DFT results

Si solute at the Σ5(310)[001] STGB in fcc Rh, solute coverage of one atom per 0.91 nm² / r2SCAN (remark: this method missed its lab check) / impurity segregation energy from substitutional solution in bulk rhodium, energetically most favourable site (negative if bound): -0.68 eV